DFT results

CoPtNiSi3 (space group Pmm2) by r2SCAN+rVV10 => volume per atom 13.4 Å3/atom
K2AlGaSe4 (space group C2, #5), C2-type order, 33% pairs of dissimilar atoms by AM05 (remark: doubtful: it includes the strain energy of another functional's geometry) => energy relative to the C2 ordering with 100% unlike pairs -0.688 meV/atom